{"formula": "R-3 Pd20Te7(11-20) on C2/m Lu2Si2O7(110)", "xc": "r2SCAN+rVV10 with HSE06 band edges", "remark": "this method failed a lab check: a barrier's change between two metals on one substrate", "ΦBn [eV]": 3.04, "ΦBp [eV]": 3.68}
{"formula": "P-6m2 WC(10-10) on P-3m1 Pr2O3(0001)", "xc": "r2SCAN+rVV10 with HSE06 band edges", "remark": "this method failed a lab check: a barrier's change between two metals on one substrate; 4f levels left out", "ΦBn [eV]": 3.34, "ΦBp [eV]": 1.85}